Simulation summary

compound & symmetry & case & method & result \\
\hline
O6 Pb2 Ti1 Zr1 & #160 & point defect $\mathrm{Ni_{Ti}}$ & DD-RSH-CAM & shortest Ni–O bond length, q = +2 1.82 Å; Ni dopant offset from the lattice site at q = +2 0.49 Å; shortest Ni–O bond length, q = -2 2.06 Å; Ni dopant offset from the lattice site at q = -2 0.08 Å \\
rhombohedral YOF & #166 & point defect $\mathrm{Ni_{i}}$ & DFT-r2SCAN & shortest Ni–O bond length, q = +4 1.96 Å; shortest Ni–O bond length, q = +3 1.95 Å; shortest Ni–O bond length, q = +2 2.16 Å; shortest Ni–O bond length, q = +1 1.98 Å; shortest Ni–O bond length, q = 0 1.95 Å \\